Calculated properties

| Formula | Space group | Case | Method | Result |
|---|---|---|---|---|
| OsSbS | P2_1/c | - | r2SCAN | ratio of the lattice thermal conductivity in r2SCAN at 300 K in the best direction to that in the worst 1.4; lattice thermal conductivity in r2SCAN at 300 K in the worst direction 24.34 W/(m K); mean width of the phonons, as a share of their frequency, in r2SCAN at 300 K 0.3 %; lattice thermal conductivity in its best direction at 300 K by the Boltzmann equation in r2SCAN 33.03 W/(m K); free path beyond which half of the heat is carried at 300 K by the Boltzmann equation in r2SCAN 128.3 nm; mean lattice thermal conductivity with one isotope of each element at 300 K by the Boltzmann equation in r2SCAN 29.37 W/(m K) |
| chalcopyrite NaPN2 | I-42d | - | r2SCAN | ratio of the lattice thermal conductivity in r2SCAN at 300 K in the best direction to that in the worst 1.1; lattice thermal conductivity in r2SCAN at 300 K in the worst direction 16.68 W/(m K); mean width of the phonons, as a share of their frequency, at 300 K by the Boltzmann equation in r2SCAN 1.3 %; lattice thermal conductivity in its best direction at 300 K by the Boltzmann equation in r2SCAN 18.31 W/(m K); free path beyond which half of the heat is carried at 300 K by the Boltzmann equation in r2SCAN 68.9 nm; mean lattice thermal conductivity with one isotope of each element at 300 K by the Boltzmann equation in r2SCAN 17.77 W/(m K) |
| Ce2AsON | P3m1 | - | r2SCAN | ratio of the lattice thermal conductivity in r2SCAN at 300 K in the best direction to that in the worst 1.2; lattice thermal conductivity in r2SCAN at 300 K in the worst direction 9.31 W/(m K); mean width of the phonons, as a share of their frequency, at 300 K by the Boltzmann equation in r2SCAN 1.5 %; lattice thermal conductivity in its best direction at 300 K by the Boltzmann equation in r2SCAN 11.41 W/(m K); free path beyond which half of the heat is carried at 300 K by the Boltzmann equation in r2SCAN 37.3 nm; mean lattice thermal conductivity with one isotope of each element at 300 K by the Boltzmann equation in r2SCAN 10.73 W/(m K) |
| LiP4 | C2/m | temperature: 300 | r2SCAN | ratio of the lattice thermal conductivity in r2SCAN at 300 K in the best direction to that in the worst 10.4; share of the lattice thermal conductivity that is tunnelling between modes at 300 K by the Boltzmann equation in r2SCAN 10 %; share of the heat-carrying phonons' scattering that is by four-phonon collisions at 300 K by the Boltzmann equation in r2SCAN 28 % |
| Nb3SbS6 | P63/mcm | - | r2SCAN | ratio of the lattice thermal conductivity in r2SCAN at 300 K in the best direction to that in the worst 2.4; lattice thermal conductivity in r2SCAN at 300 K in the worst direction 3.59 W/(m K); mean width of the phonons, as a share of their frequency, in r2SCAN at 300 K 0.8 %; lattice thermal conductivity in its best direction at 300 K by the Boltzmann equation in r2SCAN 8.77 W/(m K); free path beyond which half of the heat is carried at 300 K by the Boltzmann equation in r2SCAN 34.4 nm; mean lattice thermal conductivity with one isotope of each element at 300 K by the Boltzmann equation in r2SCAN 7.10 W/(m K) |